Ta2Pd in P4/nmm, #129
functional: MS1
remark: doubtful: it includes the strain energy of another functional's geometry
formation energy: -0.28 eV per atom

GeCr2VSeS5 in P1
functional: PBEsol
formation energy: -0.61 eV per atom